Within r²SCAN, tetragonal lead hafnium oxide (Pb2HfO4) in P4_2/mbc is found to have a crystal density of 8.64 g/cm³, a formation energy with respect to competing phases of 17 meV/atom and a cohesive energy (E_coh) of 5.66 eV/atom.
The (10-1) surface of ZnTi2O4F2 in C2 was studied in r²SCAN, where its specific surface energy equals 0.8 J/m^2.
Within r²SCAN, the (001) surface of SrPb4Bi5Cu5O10Se5 in P4/n is found to have a valence band maximum below the vacuum level of 2.0 eV.
orthorhombic Li-Pt-Cu compound Li2Pt3Cu2 in Ibam was studied in r²SCAN, where its crystal density equals 12.33 g/cm³, its formation energy with respect to competing phases equals 175 meV/atom, its cohesive energy (E_coh) equals 4.27 eV/atom and its DOS at E_F equals 0.45 per eV per atom.